Computed values

PET-OMat-S+D3(BJ) (machine-learned potential) gives CsBaIrH$_{6}$ (F$\bar{4}$3m, No. 216) a bulk modulus B$_{0}$ of 29 GPa.
DFT (PBEsol) gives TiNb$_{2}$CN$_{2}$ (P$\bar{3}$m1, No. 164) a bulk modulus B$_{0}$ of 312 GPa.
HSE12s predicts that CaSc2Pt3 (P4/mmm) has a bulk modulus B$_{0}$ of 101 GPa.
r2SCAN meta-GGA predicts that YTaN$_{2}$O (Ima2, No. 46) has a bulk modulus B$_{0}$ of 219 GPa.
MACE-MPA-0 (machine-learned potential) predicts that V$_{3}$SnO$_{8}$ (Immm, No. 71) has a bulk modulus B$_{0}$ of 222 GPa.
PET-OMat-S (machine-learned potential) predicts that WRuNi2 (I-4m2) has a bulk modulus B$_{0}$ of 247 GPa.
SevenNet-l3i5 (machine-learned potential) predicts that In$_{5}$As$_{3}$O$_{3}$ (Pmm2, No. 25) has a bulk modulus B$_{0}$ of 34 GPa.
DFT (PBEsol) predicts that Rh$_{4}$NiRuAl$_{6}$ (I4/mmm, No. 139) has a bulk modulus B$_{0}$ of 207 GPa.